Computed values

Crystal & Space group & System & Method & Remark & Result \\
\hline
Ba3Fe3Si2NbO14 & P321 & B substituting for Si, 1 in 4 & DFT-PBEsol & not the ground state & total magnetic moment per cell 29 Bohr magnetons; maximum local spin moment 3.665 Bohr magnetons \\
KHgTlTe & F-43m & Bi substituting for Te, 1 in 8 & r2SCANh & - & total magnetic moment per cell 1 Bohr magnetons; maximum local spin moment 0.260 Bohr magnetons \\
Cd2MnSbO6 & C2/m, monoclinic & copper-on-cadmium substitution, 1 in 8 & r2SCAN+rVV10 & not the ground state & total magnetic moment per cell 17 Bohr magnetons; maximum local spin moment 3.439 Bohr magnetons \\
hexagonal perovskite Ba5Nb4O15 & - & cobalt-on-niobium substitution (3-fold site), 1 in 4 & r2SCAN+rVV10 & - & total magnetic moment per cell 4 Bohr magnetons; maximum local spin moment 2.461 Bohr magnetons \\
calcium orthovanadate & C2/m, monoclinic & zirconium-on-vanadium substitution, 1 in 8 & DFT-r2SCAN & - & total magnetic moment per cell 1 Bohr magnetons; maximum local spin moment 0.676 Bohr magnetons \\
FeIr3Ag2Rh10 & Pmm2, orthorhombic & close pair & DFT-HSE06 & doubtful & total magnetic moment per cell 6.482 Bohr magnetons \\
B3Si & Imma, orthorhombic & vanadium-on-silicon substitution (site 1 of 2), 1 in 8 & r2SCAN+rVV10 & - & total magnetic moment per cell 1 Bohr magnetons; maximum local spin moment 0.784 Bohr magnetons \\
BaTi2AlO6 & Cm, monoclinic & neutral titanium vacancy (6-fold site), 30-atom cell & r2SCAN+rVV10 & - & total magnetic moment per cell 1 Bohr magnetons \\
CaMo2O4 & Imma, orthorhombic & vanadium-on-molybdenum substitution, 1 in 8 & DFT-PBEsol & doubtful: the cell isn't fully relaxed & total magnetic moment per cell 0.056 Bohr magnetons; maximum local spin moment 1.641 Bohr magnetons \\
tetragonal lanthanum niobate & - & hafnium-on-niobium substitution, 12.5% Hf & r2SCAN+D3(BJ) & - & total magnetic moment per cell 1 Bohr magnetons; maximum local spin moment 0.119 Bohr magnetons \\
Ba3Fe2ZnO9 & P-3m1 & Sr substituting for Ba (site 1 of 2), 1 in 6 & DFT-HSE06 & - & total magnetic moment per cell 12.27 Bohr magnetons; maximum local spin moment 3.116 Bohr magnetons \\
TiNbMoCo & F-43m & Ni substituting for Co, 1 in 8 & SOGGA & doubtful & total magnetic moment per cell 0.010 Bohr magnetons; maximum local spin moment 0.002 Bohr magnetons \\
Ca4IrO6 & R-3c, rhombohedral & antimony-on-iridium substitution, 1 in 4 & optB88-vdW & - & total magnetic moment per cell 2 Bohr magnetons; maximum local spin moment 0.527 Bohr magnetons \\
ScMnO3 & P2_1/c, monoclinic & sulfur-on-oxygen substitution (site 1 of 3), 1 in 24 & DFT-PBEsol & not the ground state & total magnetic moment per cell 32 Bohr magnetons; maximum local spin moment 3.382 Bohr magnetons \\
Li5PS4Cl2 & Amm2 & Bi substituting for S (4-fold site), 6.25% Bi & DFT (LDA) & doubtful & total magnetic moment per cell 1 Bohr magnetons \\
SrPbTi2O6 & P-1, triclinic & neutral titanium vacancy (site 1 of 2), 40-atom cell & DFT-r2SCAN & doubtful & total magnetic moment per cell 2 Bohr magnetons \\